Computed values

DFT-PBEsol run on ordered Mg0.5Zn0.5O (space group P3m1) finished: total energy with respect to the Cm structure = -1.40 meV per atom
WC run on ZrCu (space group R-3m) (remark: doubtful: it includes the strain energy of another functional's geometry) finished: total energy with respect to the Cm structure = 334.0 meV per atom
DFT-PBEsol run on NbTaK2O6 (space group Fm-3m) finished: total energy with respect to the Cm structure = 2.38 meV per atom
DFT (LDA) run on BiSnAu2 (space group P-6m2) (remark: doubtful: it includes the strain energy of another functional's geometry) finished: total energy with respect to the Cm structure = 16.85 meV per atom